Calculated properties

r²SCAN predicts that Hf3Cu4Sn4 [C2/m] has a magnetic moment per atom of 0.00 μB/atom. r2SCAN+rVV10 predicts that tetragonal CdLi2Se2 [P-4m2, #115] has a magnetic moment per atom of 0.00 μB/atom. r²SCAN gives tetragonal Al8Be4Zr [I4/mmm, #139] a magnetic moment per atom of 0.00 μB/atom. GGA-PBE predicts that Mg2Zr3Zn4 [I4/mmm] has a magnetic moment per atom of 0.00 μB/atom. r²SCAN predicts that orthorhombic ThCaGe3 [Immm, #71] has a magnetic moment per atom of 0.00 μB/atom. r2SCAN+rVV10 predicts that trigonal Ti2LiS4 [P3m1, #156] has a magnetic moment per atom of 0.00 μB/atom. r2SCAN+rVV10 gives trigonal OsMgSrO6 [P-31c, #163] a magnetic moment per atom of 0.00 μB/atom. r²SCAN gives Li2Mg3F8 [C2/m] a magnetic moment per atom of 0.00 μB/atom.